First-principles data

Task: estimate the rev-vdW-DF2 result for SiH4 adsorbed on Si-terminated TaSi2(10-12) precovered with 7.9 CH3 per nm² (1.53 nm² cell) (remark: the surface itself rearranges; the layer rearranges into a higher form than its reference, and a lower one may exist; it may split as it lands; the layer has a lower arrangement that the search missed).
Answer: d(Si_ads–Ta_surf), shortest 2.63 Å, nearest-neighbor distance from adsorbate Si to surface Si 2.67 Å, d(H_ads–Ta_surf), shortest 1.89 Å and maximum Si-H bond length within the adsorbate 1.89 Å